When Gd3FeTl10 in Pmmm is calculated with PBE+U, the total magnetic moment per atom is 1.4 μB per atom. We ran TPSS on NiO in Fm-3m (+1.5% biaxial strain in the (001) plane) (remark: not the ground state) and found that its total magnetic moment per atom is 1.0 μB per atom. When L12 Fe3Ga in Pm-3m (under uniaxial strain of -1.5% in the [001] direction) is calculated with LDA, the total magnetic moment per atom is 1.7 μB per atom. When cubic cesium sodium iron fluoride Cs2NaFeF6 in Fm-3m is calculated with LDA+U, the total magnetic moment per atom is 0.5 μB per atom. We ran r²SCAN on orthorhombic CaVGe2O7 in Ama2 and found that its total magnetic moment per atom is 0.1 μB per atom. When monoclinic intermetallic Ru4PtCu4Al3 in Cm is calculated with PBE, the total magnetic moment per atom is 0.1 μB per atom. When rhombohedral intermetallic Co2Ni3Cu2 in R3m (biaxial ε_∥ = -2%, (0001) plane) is calculated with PBE, the total magnetic moment per atom is 0.7 μB per atom. When orthorhombic cadmium manganese oxide CdMnO2 in Pmmm is calculated with PBE, the total magnetic moment per atom is 0.0 μB per atom.